* AlIn<sub>5</sub>P<sub>2</sub>As<sub>4</sub> (#6), biaxial ε<sub>∥</sub> = -2.4%, (001) plane: DFT (PBE) longest As–neighbour distance in the first coordination sphere 2.661 Å, out-of-plane strain normal to (001) 1.280 %
* NaLiAs2Se4 (Cm), +1% uniaxial strain along [010]: DFT (PBEsol) longest As–neighbour distance in the first coordination sphere 2.822 Å, mean strain normal to the load axis -0.243 %
* LiGaAsCl (I212121): DFT (PBE) longest As–neighbour distance in the first coordination sphere 2.636 Å
* VMgAsO<sub>6</sub> (#8), -0.75% [001] uniaxial strain: r2SCAN meta-GGA longest As–neighbour distance in the first coordination sphere 1.869 Å, mean strain normal to the load axis 0.177 %
* BiLi<sub>2</sub>AsF<sub>12</sub> (#2), biaxial ε<sub>∥</sub> = +1.6%, (001) plane: DFT (PBE) longest As–neighbour distance in the first coordination sphere 1.770 Å, out-of-plane strain normal to (001) -0.622 %
* Ga5AlAs6 (Cm), -0.8% uniaxial strain along [001]: DFT (PBEsol) longest As–neighbour distance in the first coordination sphere 2.466 Å, mean strain normal to the load axis 0.200 %
* AlGaNAs (#25), biaxial ε<sub>∥</sub> = +2.25%, (001) plane: DFT (PBE) longest As–neighbour distance in the first coordination sphere 2.419 Å, out-of-plane strain normal to (001) -2.730 %
* Nb2AsP (Imm2), +2% biaxial strain in the (100) plane: DFT (PBEsol) longest As–neighbour distance in the first coordination sphere 2.638 Å, out-of-plane strain normal to (100) -1.652 %
* Al<sub>2</sub>In<sub>4</sub>As<sub>5</sub>Sb (#8), biaxial ε<sub>∥</sub> = +2%, (100) plane: r2SCAN meta-GGA longest As–neighbour distance in the first coordination sphere 2.688 Å, out-of-plane strain normal to (100) -1.192 %
* enargite (Cu<sub>3</sub>AsS<sub>4</sub>), biaxial ε<sub>∥</sub> = +1.5%, (001) plane: DFT (PBE) longest As–neighbour distance in the first coordination sphere 2.325 Å, out-of-plane strain normal to (001) -0.973 %
* ZnAs (Pbca), +2.4% uniaxial strain along [010]: DFT (PBE) longest As–neighbour distance in the first coordination sphere 2.705 Å, mean strain normal to the load axis -0.619 %
* InGa3N2As2 (Pm), at 4 GPa: DFT (PBE) longest As–neighbour distance in the first coordination sphere 2.622 Å, ΔV/V -4.309 %
* AlInPAs (#25), -0.5% [001] uniaxial strain: DFT (PBEsol) longest As–neighbour distance in the first coordination sphere 2.599 Å, mean strain normal to the load axis 0.173 %
* AsSb<sub>3</sub> (#8), biaxial ε<sub>∥</sub> = +1%, (100) plane: rVV10 longest As–neighbour distance in the first coordination sphere 2.796 Å
* Sn2AsBr (#38), +3% [100] uniaxial strain: rev-vdW-DF2 longest As–neighbour distance in the first coordination sphere 2.635 Å, mean strain normal to the load axis -0.866 %
* Ga4As3Bi (Pmm2), +0.75% biaxial strain in the (001) plane: r2SCAN meta-GGA longest As–neighbour distance in the first coordination sphere 2.500 Å, out-of-plane strain normal to (001) -0.655 %